DFT results

SnGe5SSe5 (Pm), phosphorus at the selenium position (site 5 of 5), 1 of 10 replaced
functional: MACE-MPA-0 (machine-learned potential)
substitutional energy: 0.82 eV

AlTa3B8 (P6/mmm), neutral aluminum vacancy, supercell size: 48 atoms
functional: PBEsol
electronic density of states near the Fermi level (within about 0.4 eV): 0.228 states/eV per atom